Computed values

We ran r2SCANh on Ag<sub>2</sub>CuPSe<sub>4</sub> (I-4, tetragonal) and found that its computed E<sub>g</sub> (direct) is 1.32 eV, its density is 5.58 g/cm^3 and its E<sub>hull</sub> (compound itself excluded from the hull) is 9 meV per atom. We ran r2SCAN+rVV10 on Ba2As2S5 (Pca21) and found that its shear modulus μ is 17 GPa and its Young's modulus is 44 GPa. When the Mg-Au-Ga compound MgAuGa (P-62m, hexagonal) is calculated with r2SCAN, harmonic, the lowest zone-center optical phonon frequency from r2SCAN (imaginary modes shown as negative) is 65 1/cm, the highest Γ-point phonon frequency without LO-TO splitting (r2SCAN) is 244 1/cm, the lowest r2SCAN phonon frequency at zone-boundary points q = G/2 (negative if imaginary) is 1 1/cm, the phonon ω<sub>min</sub> (r2SCAN, negative if imaginary, else 0) is 0 1/cm, the maximum phonon wavenumber at the r2SCAN level is 244 1/cm and the average phonon frequency (r2SCAN) is 139 1/cm. When PrPdSb2 (P4/nmm) is calculated with DFT (r2SCAN) (remark: 4f moments left out), the magnetization M is 0.00 μ_B/atom. We ran DFT (r2SCAN) on a Vac<sub>O</sub><sup>0</sup> center in Sr<sub>6</sub>Rh<sub>5</sub>O<sub>15</sub> (strontium rhodium oxide) (R32, rhombohedral) and found that its change in net spin moment caused by a single vacancy is 2 Bohr magnetons. When olivine lithium cobalt phosphate is calculated with r2SCAN+U, the bulk modulus B<sub>0</sub> is 103 GPa. We ran DFT (r2SCAN) on the (100) surface of ScHf3Si4 (Pm) and found that its γ<sub>surf</sub> is 1.75 J m⁻². We ran PBE0 on LiSrHf<sub>7</sub>O<sub>16</sub> (lithium strontium hafnium oxide) (P1, triclinic) (remark: the magnetic order is undecided) and found that its magnetization M is 0.04 μ_B/atom. We ran DFT (r2SCAN) on CuPdSe<sub>4</sub> (copper palladium selenide) (P2/c, monoclinic) and found that its computed band-gap energy is 0.00 eV. We ran DFT (r2SCAN) on the (0 0 1) surface plane of Sr<sub>2</sub>CuO<sub>4</sub> (strontium copper oxide) (I4/mmm, tetragonal) and found that its work function Φ is 3.78 eV. When AlAsO3 (Pnma) is calculated with hybrid DFT (HSE06), the computed band-gap energy is 4.89 eV. We ran a hydrogen-like model (on r2SCAN's band mass) on a Ca<sub>i</sub> center in Y<sub>4</sub>C<sub>7</sub> (yttrium carbide) (P2<sub>1</sub>/c, monoclinic) (remark: a hydrogen-like estimate) and found that its donor energy level below the bottom of the conduction band is 0.00 eV and its ionisation energy of the defect's deepest level with respect to the closer band edge is 0.01 eV. We ran PBE0 on Pb8Ge7VF48 (P-1) and found that its computed band-gap energy is 4.37 eV. When the Fe-Ga-Al compound Fe<sub>6</sub>Ga<sub>2</sub>Al (Cm, monoclinic) is calculated with DFT (r2SCAN), the density is 7.45 g/cm^3, the E<sub>hull</sub> (compound itself excluded from the hull) is 16 meV per atom, the cohesive energy per atom is 4.28 eV/atom and the N(E<sub>F</sub>) is 0.37 per eV per atom. We ran DFT (r2SCAN) on the (2 1 1) surface plane of gadolinium stannate (Fd-3m, cubic) (remark: may be polar) and found that its γ<sub>surf</sub> is 1.91 J m⁻². We ran DFT (r2SCAN) on BaAuGa<sub>2</sub>Ge (barium gold gallium germanide) (I4mm, tetragonal) and found that its bulk modulus B<sub>0</sub> is 63 GPa. We ran the study of a defect (r2SCAN, against HSE06's band edges) on Ga on Ti's site in orthorhombic CaTiO3 (Pnma) and found that its energy of formation of the defect with the Fermi energy at the gap centre, in the growth limit that favours it is 0.24 eV and its formation energy of the defect on its preferred site (Fermi level at midgap, most favourable chemical potentials) is 0.24 eV. We ran r2SCAN+rVV10 on BaGeO<sub>6</sub>Te (P-6c2, hexagonal) and found that its density is 5.52 g/cm^3, its E<sub>hull</sub> (compound itself excluded from the hull) is -55 meV per atom and its cohesive energy per atom is 4.90 eV/atom. When Sr<sub>3</sub>AlAs<sub>3</sub> (strontium aluminum arsenide) (Cmce, orthorhombic) is calculated with DFT-PBEsol, the shear modulus μ is 24 GPa and the Young's modulus is 62 GPa. When the Zr-Pd-Al compound ZrPdAl (Amm2, orthorhombic) is calculated with DFT (r2SCAN), the mean atomic volume is 17.2 Å³ per atom. We ran DFT (r2SCAN) on the Fe-Co compound Fe<sub>3</sub>Co (P4/mmm, tetragonal) and found that its bulk modulus B<sub>0</sub> is 199 GPa. As measured, Ag2In2GeS6 (Cc) has a band gap of 2.3 eV (monoclinic). We ran DFT (r2SCAN) on Ag2In2GeS6 (Cc) and found that its computed E<sub>g</sub> (direct) is 1.38 eV. When Zr2PTe (R3m) is calculated with DFT (r2SCAN), the computed band-gap energy is 0.00 eV. When B2 HfRu is calculated with r2SCAN+rVV10, the shear modulus μ is 112 GPa and the Young's modulus is 286 GPa.